crystal & symmetry & system & functional & result \\
\hline
tetragonal FeNi$_{4}$Zn$_{3}$ & P4/mmm & under biaxial strain of -1% in the (001) plane & r2SCAN & electronic DOS in a window of about ±0.2 eV centered on the Fermi energy 0.486 states/eV per atom; spin polarisation of the electronic states near the Fermi level -36.02 %; maximum site-projected spin moment 2.988 Bohr magnetons \\
cubic V$_{7}$Ge & Pm$\bar{3}$ & - & r2SCAN+rVV10 & electronic DOS in a window of about ±0.2 eV centered on the Fermi energy 0.862 states/eV per atom \\
monoclinic TiPtO$_{4}$ & P2/m & - & LDA & electronic DOS in a window of about ±0.2 eV centered on the Fermi energy 0.116 states/eV per atom \\
rhombohedral HfS$_{2}$ & R$\bar{3}$m & lattice parameters set to MoS$_{2}$ values & HSE06 & electronic DOS in a window of about ±0.2 eV centered on the Fermi energy 0.171 states/eV per atom; Fermi velocity averaged over the Fermi surface 4.979 10⁵ m/s \\
Sr5CaHg4 & P4/mmm & - & PBEsol & electronic DOS in a window of about ±0.2 eV centered on the Fermi energy 0.732 states/eV per atom \\
rhombohedral Cu$_{3}$Se$_{2}$ & R32 & lattice parameters set to Pd$_{3}$Se$_{2}$ values & HSEsol & electronic DOS in a window of about ±0.2 eV centered on the Fermi energy 0.776 states/eV per atom \\
monoclinic ZnInGeAs$_{3}$ & Cm & under biaxial strain of +1.5% in the (001) plane & PBEsol & electronic DOS in a window of about ±0.2 eV centered on the Fermi energy 0.050 states/eV per atom; elastic strain energy 3.484 meV atom⁻¹; average in-plane normal stress (+ tensile, − compressive) 1.531 GPa \\
rhombohedral CaAu$_{4}$As$_{2}$ & R$\bar{3}$m & lattice parameters set to CaAu$_{4}$Sb$_{2}$ values & HSE06 & electronic DOS in a window of about ±0.2 eV centered on the Fermi energy 0.094 states/eV per atom \\